| Crystal | Space group | Case | Functional | Remark | Result |
|---|---|---|---|---|---|
| In2Al4As5Sb | P3m1 | - | PET-MAD-S 1.6 (machine-learned potential) | - | elastic constant C44 26.18 GPa; Poisson's ratio (Voigt–Reuss–Hill average) 0.279; empirical-model Hv 4.756 GPa; longitudinal sound velocity vl (polycrystalline) 4.795 km/s; transverse acoustic velocity vT in polycrystalline form 2.653 km/s; elastic Debye temperature θD 297.9 K |
| Ti-Nb-Mo-Ni compound Ti2Nb2MoNi | P4mm, No. 99 | - | HISS | - | mean density of states in a window of roughly ±0.2 eV centred on EF 0.764 states/eV per atom |
| AmOBr | - | sheet, biaxial strain ε∥ = +1.5% | DFT-PBEsol | without LO-TO splitting | highest Γ-point phonon frequency 453 cm^-1 |
| MoIr3Co2 | C2/m | - | DFT-r2SCAN | - | mean density of states in a window of roughly ±0.2 eV centred on EF 0.845 states/eV per atom; spin polarization ratio near the Fermi energy -37.76 %; highest spin moment of any atom 1.599 μB |